Simulation summary

plutonium monosulfide (PuS) (P6_3/mmc) (atoms initially in the NiAs-type arrangement) was studied in PBEsol+SOC, where its net magnetic moment equals 2.6 μB per atom.

YCuSn2S4 (P2/m) was studied in SevenNet-l3i5 (machine-learned potential) (remark: without LO-TO splitting), where its highest zone-center phonon frequency equals 292 cm⁻¹.

TaNiPd (Pmmn) was studied in WC (remark: doubtful: it includes the strain energy of another functional's geometry), where its formation energy equals -0.4 eV per atom.

Ni2Ag2In5Bi (P3m1) (+1.5% equibiaxial strain in (0001)) was studied in r2SCAN meta-GGA, where its energy relative to the unstrained cell equals 3.510 meV/atom and its mean in-plane stress, positive in tension equals 1.531 GPa.